Formula, Symmetry, Case, Functional, Remark, Result, lab value
GaBSb₂, "R3m, #160", "Ge_Ga, with 25% germanium", PBE, -, density of states within about 0.4 eV of the Fermi energy 0.204 states/eV per atom, -
Zn₂SSe, "P-4m2, #115", "Se_S (q = 0), 32 atoms per supercell", r2SCAN, -, mean outward relaxation of the nearest neighbours around the defect 0.088 Å; largest host-atom relaxation distance 0.088 Å, -
MoGaAs, "I4mm, #107", "Pb_Mo, with 11.1% lead", PBEsol, -, cell parameter a 3.340 Å; c 8.481 Å; average of the 14 shortest interatomic distances from the doping site 3.025 Å; relative change in volume per atom 5.319 %, -
PtPdSi, I-4m2, -, SevenNet-l3i5 (machine-learned potential), doubtful; without LO-TO splitting, top zone-centre optical mode 277 1/cm, -
TaSnSe₄, "P2/m, #10", "isolated sheet, 1 monolayer", rev-vdW-DF2, -, density of states within about 0.2 eV of the Fermi energy 0.434 states/eV per atom, -
InAl₂Sb₃, "P3m1, #156", "(11-20) facet, 4.5-Å-thick slab", PBE, -, calculated band gap 1.33 eV, -
gamma-GaSe, "R3m, #160", "isolated sheet, 4L", rev-vdW-DF2, doubtful, ionization potential (IP) 5.36 eV, GaSe (phase not stated): ionisation energy = 5.4 eV
orthorhombic NiGe, "Pnma, #62", "(100) facet, 8.1-Å-thick slab", PBE, -, surface formation energy 1.69 J m⁻², -
zincblende GaN, -, "Si_N, 1 in every 16 substituted", PBE+D3(BJ), doubtful: it includes the strain energy of another functional's geometry, energy of substitution 5.47 eV, -
Hf₂SnS₆, "C2/m, #12", -, rev-vdW-DF2, -, formation energy from the elements -1.29 eV per atom, -
TaNbN₂, "P-6m2, #187", "Bi_Nb (site 1 of 2), 1 in every 12 substituted", PBEsol, -, calculated energy gap between occupied and unoccupied states 0.000 eV, -
HfTiVN₃, "Imm2, #44", "(010) facet, 8.7-Å-thick slab", PET-OMat-S (machine-learned potential), -, surface formation energy 1.12 J m⁻², -